Calculated properties

When Ca2ZnNBi [P2_1/m] is calculated with rev-vdW-DF2, the near-Fermi-level density of states (DOS, window half-width ≈ 0.4 eV) is 0.160 states/eV per atom.
When RhPdIn2 [P4/mmm] is calculated with DFT-PBEsol, the near-Fermi-level density of states (DOS, window half-width ≈ 0.4 eV) is 0.443 states/eV per atom.
When Sn4Bi2P [R-3m] is calculated with OFR2, the near-Fermi-level density of states (DOS, window half-width ≈ 0.4 eV) is 0.422 states/eV per atom.
We ran r2SCAN+SOC on a neutral tellurium vacancy (V_Te) (site 3 of 3) in NbW3Se5Te3 [Cm] (24-atom cell) and found that its near-Fermi-level density of states (DOS, window half-width ≈ 0.4 eV) is 0.356 states/eV per atom.
When neutral sulfur on the thallium site (S_Tl) in Cu4TlS3 [P4/mmm] (32-atom cell) is calculated with DFT-PBEsol, the near-Fermi-level density of states (DOS, window half-width ≈ 0.4 eV) is 0.504 states/eV per atom.
When NiAuCu2Zn4 [R-3m] is calculated with DFT (r2SCAN), the near-Fermi-level density of states (DOS, window half-width ≈ 0.4 eV) is 0.278 states/eV per atom.
We ran hybrid DFT (HSE06) on ScZrS3 [P-6c2] and found that its near-Fermi-level density of states (DOS, window half-width ≈ 0.4 eV) is 0.208 states/eV per atom.
When a substitutional cadmium impurity at the tantalum site (Cd_Ta) in TiAl3-type TaPd3 (1 in 9) is calculated with r2SCAN+rVV10, the near-Fermi-level density of states (DOS, window half-width ≈ 0.4 eV) is 0.397 states/eV per atom.